Calculations on ZnTl2GeS4 (space group I-42m) with DFT-r2SCAN (remark: without LO-TO splitting) yield a highest-frequency Γ mode without LO–TO splitting of 391 1/cm. With DFT-r2SCAN, we obtain for Ta2TiC2 (space group Immm) (remark: without LO-TO splitting) a highest-frequency Γ mode without LO–TO splitting of 653 1/cm. With DFT-r2SCAN, we obtain for CsMgZnBO3Br2 (space group R3) (remark: without LO-TO splitting) a highest-frequency Γ mode without LO–TO splitting of 1256 1/cm. Calculations on Al6CuTi (space group P4/mmm) with HISS (remark: without LO-TO splitting) yield a highest-frequency Γ mode without LO–TO splitting of 340 1/cm. With HSE12s, we obtain for Ti4GaSn (space group P-6m2) (remark: without LO-TO splitting) a highest-frequency Γ mode without LO–TO splitting of 321 1/cm. Calculations on Ti3InN (space group Pm-3m) (+4.5% uniaxial strain along [001]) with DFT-PBEsol (remark: without LO-TO splitting) yield a highest-frequency Γ mode without LO–TO splitting of 634 1/cm. Calculations on CsKBr2 (space group R-3m) (at 3 GPa) with DFT-r2SCAN (remark: without LO-TO splitting) yield a highest-frequency Γ mode without LO–TO splitting of 154 1/cm. With DFT (LDA), we obtain for CuRh2Hf (space group P4/mmm) (remark: without LO-TO splitting) a highest-frequency Γ mode without LO–TO splitting of 224 1/cm. With DFT-PBEsol, we obtain for Pb2MgSnS4 (space group P2/m) (remark: without LO-TO splitting) a highest-frequency Γ mode without LO–TO splitting of 242 1/cm. With DFT-r2SCAN, we obtain for WNa3O3F3 (space group R3) (+2.4% uniaxial strain along [0001], other dimensions held) (remark: without LO-TO splitting) a highest-frequency Γ mode without LO–TO splitting of 930 1/cm. Calculations on L10 MnNi (space group P4/mmm) with DFT-PBEsol (remark: without LO-TO splitting) yield a highest-frequency Γ mode without LO–TO splitting of 256 1/cm. With HISS, we obtain for tetragonal YC2 (space group I4/mmm) (+1% biaxial strain in the (001) plane) (remark: without LO-TO splitting) a highest-frequency Γ mode without LO–TO splitting of 1780 1/cm.